We ran LAK on r2SCAN geometries on an In atom (bonded to 6 O at 2.08 to 2.34 Å) (the lower in coupling of 2 such) in In-Ga-O in the amorphous phase (In:Ga at. ratio 3:1) (undefected host, quenched structure no. 4) (remark: such values missed their lab check, which had only other elements; a learned potential made the glass) and found that its quadrupole coupling C_Q of ¹¹⁵In is -167 MHz.
When the reaction AlCl* + H* → Al* + HCl* on Al-terminated θ-CuAl2(001) is calculated with RPBE//rev-vdW-DF2 (remark: only an estimate, as no saddle converged), the activation barrier from the separately adsorbed reactants is 1.07 eV.
When the gas-phase reaction AlH2Ph → AlH2 + Ph is calculated with CCSD(T)//PBE0-D3(BJ) (remark: not checked against measurements), the bond dissociation enthalpy at 298 K is 390.0 kJ/mol.
When the reaction AsH2C(CH3)3(g) → AsHC(CH3)3* + H* (dissociative adsorption) at the two atoms of one dimer (bare Si and bare Si) on otherwise H-terminated Si(001)-(2×1) (2.36 nm² surface cell) is calculated with r2SCAN+rVV10 (remark: not checked against measurements), the adsorption energy before reaction (negative if bound) is -1.28 eV and the reaction energy (from the separated reactants to the product) is -2.75 eV.
When an Al atom occupying an Ti site in amorphous TiSi (avg. over sites) is calculated with r2SCAN (remark: a learned potential made the glass), the Bader charge of Al is 1.09 e, the Bader volume of Al is 10.9 Å³, the magnetic moment of Al is 0.0 μB and the distance from Al to its nearest atom is 2.56 Å.
When (cyclopentadienyl)tris(dimethylamido)hafnium adsorbed on NH$_2$/OH/NH-terminated amorphous Si$_2$N$_2$O (1.7, 3.4 and 3.4 groups/nm², respectively) (1.18 nm² supercell) is calculated with transition-state theory on r2SCAN+rVV10 (remark: not checked against measurements; one patch of a glass that a learned potential made; the slab has a lower form), the Arrhenius activation energy of molecular desorption (250 °C) is 0.91 eV, the log10 of the prefactor of molecular desorption in s⁻¹ (250 °C) is 19.5, the log10 of the rate constant of molecular desorption in s⁻¹ (150 °C) is 8.6, the log10 of the rate constant of molecular desorption in s⁻¹ (250 °C) is 10.7, the log10 of the rate constant of molecular desorption in s⁻¹ (350 °C) is 12.1 and the log10 of the rate constant of molecular desorption in s⁻¹ (450 °C) is 13.1.
We ran PBEsol on rescaled r2SCAN geometries on interstitial O diffusion in TiSi [Pnma] (remark: not checked against measurements) and found that its migration barrier for diffusion along [010] (without zero-point energy) is 0.78 eV and its migration barrier for diffusion along [010] (with zero-point energy from r2SCAN) is 0.79 eV.
We ran HSE06 on r2SCAN geometries on an O atom (bonded to 2 In and 1 Ga; 2.64 Å from the defect) at an O vacancy (charge 0; the missing O was bonded to 2 In, 1 Ga and 1 Zn; nearest metals Ga at 1.6 Å, In at 1.9 Å, Zn at 2.0 Å, In at 2.3 Å and In at 3.6 Å) in amorphous phase of InGaZnO$_4$ (270 K/ps quench) (remark: such values missed their lab check; a learned potential made the glass) and found that its quadrupole coupling C_Q of ¹⁷O is 6.61 MHz.
We ran r2SCAN+rVV10 on the reaction [C4H11O2Si]* + Mo(CO)6 → [C4H11O2Si]Mo(CO)5* + CO at a full inhibitor layer of butyltrihydroxysilane (bound by Si(nBu)(OH)3 + H* → SiC4H11O2* + H2O; 2.8 per nm²) on amorphous SiO$_2$ with 4.1×10¹⁴ OH/cm² (1.45 nm² supercell) (remark: not checked against measurements; one patch of a glass that a learned potential made; the slab has a lower form) and found that its reaction energy (from the separated reactants to the adsorbed products) is 0.33 eV.
We ran ωB97M-V//ωB97X-D3(BJ) on gaseous W(CO)3(PH3)⁺ (doublet, cation of: tricarbonyl(phosphine)tungsten) and found that its electronic energy of the quartet relative to the doublet is 0.28 eV.
We ran r2SCAN on an In atom (neighbours O at 2.08, 2.12, 2.18 and 2.31 Å; H at 1.80 Å; nearest metal In at 3.17 Å; 1.8 Å from the defect) at an O vacancy holding one H (charge -1; as H on metal; the missing O was bonded to 4 In; nearest metals In at 2.2 Å, In at 2.4 Å, In at 2.5 Å, In at 2.6 Å and In at 2.6 Å) in amorphous In-Ga-Zn-O (In:Ga:Zn = 10:1:1) (remark: not checked against measurements; a learned potential made the glass; it may ionize in a larger cell; metals trap two of the electrons, and in HSE06 such forms are almost never as stable as charge +1; without the cell's charged background, about 0.2 eV higher per unit of positive charge; with the core hole its sign may differ) and found that its initial-state In 1s binding-energy shift (relative to its element's mean in the defect-free film) is 0.41 eV and its initial-state In 1s binding-energy shift (relative to the same atom without the defect) is 0.22 eV.
When Al on Ti's site next to N on O's site in anatase TiO2 [I41/amd] (in its lowest form at each charge) is calculated with HSE06 (remark: not checked against measurements), the lowest principal value of the elastic dipole (positive if it expands the crystal) (charge +4, Fermi level at the valence band top) is 15.7 eV, the middle principal value of the elastic dipole (positive if it expands the crystal) (charge +4, Fermi level at the valence band top) is 22.3 eV and the highest principal value of the elastic dipole (positive if it expands the crystal) (charge +4, Fermi level at the valence band top) is 28.8 eV.
When the asymmetric 48.9° grain boundary (1 -4 0)/(-10 -2 7) (Σ51) in CsCl-type NiAl is calculated with PBEsol + Landauer transport (remark: the same calculation in r2SCAN missed its lab check on pure metals' clean boundaries; a form of nearly equal energy has another resistance), the specific resistance is 0.770 fΩ m², the mean electron reflection probability (incident from the (1 -4 0) grain) is 42.6 %, the mean electron reflection probability (incident from the (-10 -2 7) grain) is 45.2 % and the Landauer conductance per area is 0.5706 ×10¹⁵ S/m².
We ran ωB97M-V//ωB97X-D3(BJ) on gaseous Rh(Me-amd)(CO)2 (name: dicarbonyl(N,N'-dimethylacetamidinato)rhodium) and found that its root-mean-square radius of the extra electron's orbital in the relaxed anion is 2.1 Å.
We ran transition-state theory on PBE0-D3(BJ) on the gas-phase reaction TeBr2 + H2O → TeBr(OH) + HBr (remark: not checked against measurements; the saddle lies below the separated products; the barrier from the reactants' complex may be much higher) and found that its log10 of the rate per molecule in s⁻¹ under 100 Pa of the co-reactant (200 °C) is -4.8, its log10 of the rate per molecule in s⁻¹ under 100 Pa of the co-reactant (300 °C) is -3.5 and its log10 of the rate per molecule in s⁻¹ under 100 Pa of the co-reactant (400 °C) is -2.6.
We ran r2SCAN on Ti substituting for Si at the coincidence interface of C54 TiSi2(001) with bcc Ta(110) (one antisite atom per 1.18 nm², matched at 6:15 surface cells, rotated by 10.7°, Ta strained by 1.6% and 0.2%, with a the shortest axis and c the longest) (remark: not checked against measurements; an idealized interface, with no sites tried inside the Ta; the conductor would break within itself first) and found that its free-surface segregation energy from a substitutional site in bulk TiSi2 (negative if bound) (antisite atom on the TiSi2 fracture surface) is -1.96 eV.